DFT results

When PbBaSe2 (P63/mmc) is calculated with LDA, the compression modulus is 50 GPa.

We ran PBEsol on LaBa2AsO6 (C2/m) and found that its lowest zone-center optical phonon frequency (negative if imaginary) is 31.56 cm^-1, its average electronic part of the relative permittivity is 4.588 and its n∞ (orientational average) is 2.142.

When Sn2ZrBa3O9 (P-3m1) is calculated with DD-r2SCANH, the computed energy band gap is 5.57 eV.

We ran Hartree-Fock on NbLa2KO6 (C2/m) (ε_biax = +3% in the (010) plane) and found that its lowest zone-center optical phonon frequency (negative if imaginary) is 79.69 cm^-1.

We ran PET-MAD-S 1.6+D3(BJ) (machine-learned potential) on strontium hexafluorotitanate (R-3m) and found that its compression modulus is 69 GPa.

When rhombohedral CuLaO3 (ε_biax = -0.5% in the (10-10) plane) is calculated with HSE06 (remark: doubtful), the computed energy band gap is 0.54 eV.

We ran SevenNet-0 (machine-learned potential) on Ru2Ni4Al3Ge3 (I4/mmm) and found that its E_form is -0.45 eV/atom.

We ran GFN1-xTB (tight binding) on Sn3GeSi (R3m) (+1.8% [1-100]/[0001] shear strain) (remark: without LO-TO splitting) and found that its maximum zone-center phonon frequency (no LO-TO splitting) is 376 cm^-1.

When Zn3Be3TeSe5 (Cm) is calculated with PBEsol (remark: doubtful: it relaxed to a cell whose proportions differ from the given one's by over 8%), the E_form is -0.61 eV/atom.

When TaWS3Te (P3m1) (+1% uniaxial strain along [1-100]) is calculated with r2SCAN+D3(BJ), the lattice parameter a is 3.357 angstrom, the unit cell dimension c is 12.63 angstrom, the calculated density is 7.981 g/cm³, the ⟨dNN⟩ is 2.490 angstrom, the shortest Ta–X distance (X in the first shell) is 2.466 angstrom and the maximum first-shell bond length around tantalum is 2.480 angstrom.

We ran PBEsol on Ga2SiSe (I-42d) and found that its atomic volume is 23.0 Å3/atom.

When KIBr2 (R-3m) is calculated with r2SCAN, the harmonic mean of the directional hole effective masses is 1.307 m₀.

We ran r2SCAN+rVV10 on SnIn2Ni3 (P6/mmm) and found that its average DOS within approximately ±0.2 eV of the Fermi level is 0.515 states/eV per atom.

When MgHe2TiF6 (Fm-3m) is calculated with LDA (remark: doubtful), the harmonic mean of the directional hole effective masses is 2.892 m₀.

We ran HSE06 on Bi2Zn2SrBa3Sb2 (Pm) and found that its compression modulus is 32 GPa.

When TiO2(B) (C2/m) (+1.5% shear strain between [001] and [010]) is calculated with r2SCAN, the lowest zone-center optical phonon frequency (negative if imaginary) is 126.3 cm^-1, the average electronic part of the relative permittivity is 5.534 and the n∞ (orientational average) is 2.352. Experiment gives unstrained TiO2 (phase not stated) a refractive index of 2.71 (polymorph). Experiment gives unstrained TiO2 (rutile, P42/mnm) an electronic permittivity of 7 (single crystal, direction not clearly stated).